First-principles data

At the revTPSS level, MgTiNi$_{4}$ (F-43m, cubic) shows a theoretical band gap of 0.00 eV.
At the r2SCAN meta-GGA level, CaIn$_{2}$CdCl$_{6}$ (R3, rhombohedral) shows a theoretical band gap of 3.86 eV.
According to DFT-LDA, LiAuAl$_{2}$Se$_{4}$ (I-42m, tetragonal) has a theoretical band gap of 1.08 eV.
At the PBEsol+DMFT level, ordered Pd$_{4}$Te$_{0.5}$Se$_{0.5}$ (C2, monoclinic) (+2% biaxial strain parallel to (001), zero out-of-plane strain) shows a theoretical band gap of 0.00 eV.